DFT results

When the aqueous cleavage of the Ga-O bond of Ga(OH)2(H2O)-OSn(OH)3 (a cluster model of an oxide of In, Ga, Zn or Sn, such as IGZO or ITO) by acid hydrolysis with H3O⁺ (3 further explicit waters, etchant at 1 mol/L, hydrolysis) is calculated with r2SCAN-D4/SMD//B3LYP-D4 (remark: this method missed its lab check; includes the metal's uptake of water; the metal may hold too few waters; forms with a further bridge, which can be much lower, were left out), the ΔGTS (relative to separated reactants, Ga-O breaking, H transfer, T = 25 °C) is -39.5 kJ mol⁻¹ and the ΔG(separated reactants → product complex) at 25 °C is -70.2 kJ mol⁻¹.
When AlCl3* → AlCl2* + Cl* on Al/Rh-terminated RhAl(110) with 5.9 Cl per nm² already adsorbed (1.01 nm² cell) is calculated with harmonic transition-state theory on r2SCAN+rVV10//rev-vdW-DF2 (remark: the same calculation in rev-vdW-DF2 missed its lab check on clean surfaces' barriers; the saddle has no imaginary mode on a rigid slab; the layer rearranges into a higher form than its reference, and a lower one may exist; any barrier to entering the layer is left out; may be too fast, as any rise to the separated fragments isn't counted), the log10 γ (reaction probability per gas-phase collision with the surface, no blocking by the layer, 300 °C) is -0.2.
We ran HSE06-D3(BJ)//r2SCAN+rVV10 on the reaction O-Zr(NMe2)3* + N2H4 → O-Zr(NMe2)2(NHNH2)* + HNMe2 (co-reactant's ligand exchange; following O-H* + Zr(NMe2)4 → O-Zr(NMe2)3* + HNMe2; the grafted Zr is bonded to one O and one OH of the surface) on α-cristobalite SiO2(101) at a hydroxyl coverage of 4.9 nm⁻² (one OH per silanol Si) (1.63 nm² cell) (remark: r2SCAN+rVV10 missed its lab check on barriers; a barrierless path may exist; the starting surface has a lower form) and found that its Ea (from the adsorbed state) is 0.73 eV and its saddle-point energy relative to the reactant asymptote is -0.10 eV.
We ran RPBE on rescaled rev-vdW-DF2 geometries on Sc in place of one Ir atom 0.3 Å below the Al/Ir-terminated IrAl(110) surface (remark: the same calculation in rev-vdW-DF2 missed its lab check on pure metals) and found that its substitution energy of Sc for Ir relative to bulk Sc and bulk Ir is -0.24 eV and its solute segregation energy (zero at the corresponding site 4.4 Å deep, negative where this site is more stable) is -1.60 eV.
We ran r2SCAN molecular dynamics on one impact of a neutral 35 eV Ar atom on clean Cu(111) (incident along the normal, on a line that passes 0.71 Å from Cu at the top and 1.90 Å from Cu at the top, slab at 0 K, depths below the host's highest atom, negative above it) (remark: one trajectory, not a mean) and found that its slab kinetic energy at 536.9 fs is 5.46 eV.
When GaAs(110) (initially clean) + 2.2 HCl(ads) per nm² (1.35 nm² cell) is calculated with r2SCAN+rVV10 (remark: this method missed its lab check on level shifts), the ΔV_vac relative to the unmodified surface, referenced to the bulk-like potential in the slab interior is 0.63 eV.
We ran DD-r2SCAN on N on O's site in HfZrO4 in Pc (on the O site with 2 Hf + 2 Zr neighbours at a mean 2.19 Å, net spin 1 μB at charge +4 and 0 μB at charge +3) (remark: it has rearranged away from the named sites; one charge is never the lowest (negative U); the host also self-traps holes; such barriers missed their lab check, and real ones can be far lower) and found that its hole capture barrier from Marcus theory (initial charge state +3) is 0.00 eV.
We ran RPBE//rev-vdW-DF2 on the reaction Ru(EtCp)2* + O* → Ru(cyclo[C(CH2CH3)CCHCHCH])(EtCp)* + OH* on Ru(10-15) precovered with 5.9 O per nm² (1.69 nm² cell) (remark: the search may have missed a lower arrangement of the layer; the clean surface's cell may differ in width) and found that its change in apparent activation energy relative to the clean surface, both measured from the gas phase is 2.37 eV.